Simulation summary

At the r²SCAN level, AuAg2In in I4/mmm, no. 139 shows a formation energy from the elements of -0.1 eV/atom. At the r2SCAN-L level, V3B3C in Cmcm (remark: doubtful: it includes the strain energy of another functional's geometry) shows a formation energy from the elements of -0.7 eV/atom.